Computed values

Task: estimate the r2SCAN result for a lead atom occupying an antimony lattice site in Ga3Nb3Ti7Sb3 in P-62m, hexagonal (1 out of 6).
Answer: substitution energy E_sub 1.31 eV